First-principles data

r²SCAN predicts that Ga8Ge (1 3 1) (space group Fmmm) has a work function φ of 4.29 eV. r2SCAN+rVV10 gives BaSnAs2 (1 1 2) (space group I4/mcm) a work function φ of 3.64 eV. r2SCAN+rVV10 gives K5SnO3 (0 1 0) (space group C2/m) a work function φ of 1.97 eV. r2SCAN+rVV10 gives Zn3As2S2 (1 0 0) (space group I4_1/amd) a work function φ of 4.83 eV. r2SCAN+rVV10 gives Cs2Zr5N6 (0001) (space group P-3) a work function φ of 2.10 eV. r²SCAN gives Ti6ON (10-11) (space group P-31c) a work function φ of 3.22 eV. r²SCAN gives Hf3TaVSi3N (0001) (space group P-31m) a work function φ of 3.80 eV. r²SCAN predicts that LiTiPt2 (2 2 1) (space group Fm-3m) has a work function φ of 4.10 eV. r²SCAN gives ZrInAl2 (2 1 2) (space group P4/mmm) a work function φ of 4.15 eV. r²SCAN gives the (100) surface of ZrSi (space group P213) a work function φ of 4.10 eV. r²SCAN predicts that TiW3C4 (10-14) (space group R-3m) has a work function φ of 4.22 eV. r2SCAN+rVV10 gives antifluorite Rh2As (3 3 1) a work function φ of 4.75 eV. r²SCAN predicts that RhPdP (0 1 1) (space group Pnma) has a work function φ of 4.67 eV. r²SCAN predicts that ZrSiAs (0 0 1) (space group P4/nmm) has a work function φ of 5.09 eV. r²SCAN gives the (100) surface of AlIr2O6 (space group P21/c) a work function φ of 5.34 eV. r²SCAN predicts that LaNi2SbP (1 0 3) (space group P4/nmm) (NSP calculation) has a work function φ of 3.97 eV.